amorphous In-Ga-Zn-O (In:Ga:Zn = 3:1:1), In atom (neighbours O at 2.08, 2.13, 2.14 and 2.15 Å; nearest metal Ga at 3.08 Å; 1.92 Å from the defect) at an O vacancy (charge +1; the missing O was bonded to 4 In; nearest metals In at 1.9 Å, In at 2.1 Å, In at 2.3 Å, In at 2.8 Å and Zn at 3.8 Å) / LAK on r2SCAN geometries (remark: a learned potential made the glass; the structure isn't a minimum in HSE06; this form is never the stable one in HSE06) / s-orbital spin population in the atom's PAW sphere 0.030 electrons / spin-up minus spin-down p occupancy of the atom's PAW sphere 0.032 electrons / n<sub>d</sub>↑ − n<sub>d</sub>↓ in the atom's PAW sphere 0.011 electrons
monoclinic gallium oxide, beryllium incorporated on the gallium sublattice, on the 4i site with 4 O neighbours at a mean 1.85 Å / r2SCAN meta-GGA / net atomic charge of Be from Bader analysis, defect charge state +1 1.76 e / net atomic charge of Be from Bader analysis, defect charge state -1 1.77 e